Calculated properties

formula, system, functional, remark, "initial-state average ICOHP of the back bonds to Co left unbroken, for surface Si that gains 1 added Cl neighbours [eV]", "ICOHP_avg,after of retained Si–Co back bonds for surface Si coordinated by 1 added Cl [eV]"
initially bare Si-Co-Si-trilayer-terminated CoSi2(111) after adsorption of 12.8 Cl per nm², in-plane supercell area: 1.10 nm2, r²SCAN+rVV10, "a rebuilt layer, which a real surface needn't reach; from a provisional projection", -2.43, -1.68